Simulation summary

crystal; space group; theory; result
Mn₅Ge; Cmmm; r2SCAN meta-GGA; "interband contribution to ε_2 at 3 eV 14; interband contribution to ε_2 at 5 eV 10"
Cs₃NaBe₂H₈; P3̄m1; r2SCAN with spin–orbit coupling; "magnitude of the valence-band spin splitting 0.00 meV; linear spin-splitting coefficient for holes 0.00 eV Å; conduction-band spin splitting 0.00 meV; linear spin-splitting coefficient of the conduction band 0.00 eV Å"